## tetragonal BaIrPb (#129), at 8 GPa
r2SCAN meta-GGA results
unit-cell edge length a: 4.511 Å
cell length c: 7.584 Å
D_calc: 11.55 g cm⁻³
mean nearest-neighbour (NN) spacing: 2.923 Å
minimum first-shell distance around Pb: 2.722 Å
distance from lead to the furthest atom in its first coordination sphere: 2.722 Å

## monoclinic Rb₂Al₂BiAsH₂ (#6), -2.4% uniaxial strain along [010]
HSE06 hybrid DFT results
unit-cell edge length a: 7.032 Å
lattice parameter b: 12.60 Å
cell length c: 7.444 Å
D_calc: 4.115 g cm⁻³
mean nearest-neighbour (NN) spacing: 2.170 Å
minimum first-shell distance around Al: 1.657 Å